First-principles data

PBE+D3(BJ) gives Re1 S1 Se1 (#187) (remark: without LO-TO splitting) a highest-frequency Γ mode without LO–TO splitting of 342 cm⁻¹.

PET-OMAD-S+D3(BJ) (machine-learned potential) gives Pt1 S4 Zr1 (#10) (-2% [010] uniaxial strain) a cell volume per atom of 18.2 Å³ per atom.

LDA predicts that Al2Cu (P-3m1) (-1.2% biaxial strain in the (0001) plane) has a DOS within ~0.2 eV of E_F of 0.224 states/eV per atom and a ⟨v_F⟩ of 10.95 10⁵ m/s.

LAK gives Nb1 O6 Pb2 Zr1 (#123) (+1.5% [110] uniaxial strain) a DOS within ~0.2 eV of E_F of 0.341 states/eV per atom.

PET-MAD-S 1.6 (machine-learned potential) predicts that Zr3Si3N8 (R-3m) has a lowest optical phonon frequency at Γ (imaginary shown as negative) of -152.7 cm⁻¹.

LDA predicts that Ti3N2O3 (Cmc21) has an orientationally averaged effective hole mass (harmonic average) of 1.394 m_e.

PBE gives TaMnRuAl (F-43m) (-1.5% biaxial strain in the (001) plane) a cell volume per atom of 14.0 Å³ per atom.

r2SCAN gives Ge1 N2 O1 Si1 (#8) (under biaxial strain of -2.25% in the (100) plane) an orientationally averaged effective hole mass (harmonic average) of 1.890 m_e, a strain-induced change in total energy of 13.40 meV per atom and an avg. in-plane stress (+ = tension) of -7.257 GPa.